Simulation summary

## Zn3Zr2 (space group No. 43), (100) slab, film 9.3 angstroms in thickness
DFT-PBEsol results
E_vac − EF: 3.85 eV

## barium hexafluorosilicate (space group No. 225), (110) slab, film 6.0 angstroms in thickness
DFT-r2SCAN results
IP: 8.24 eV

## Au3O6Sc (space group No. 2), Au-site Pb (site 2 of 3), x_Pb = 16.7%
DFT-HSE06 results
calculated largest energy gap near the Fermi level: 0.966 eV
calculated ε(lowest unoccupied) − ε(highest occupied): 0.000 eV

## Al2Ga2S2Se3 (space group No. 8)
PBEsol+D3(BJ) results
calculated bandgap energy: 0.00 eV